Sn(SO4)2 (C2/m) by r2SCAN+rVV10 => m_e* 0.80 m_e
Ca4TeSe3 (P2/c) by r2SCAN+rVV10 => m_e* 0.40 m_e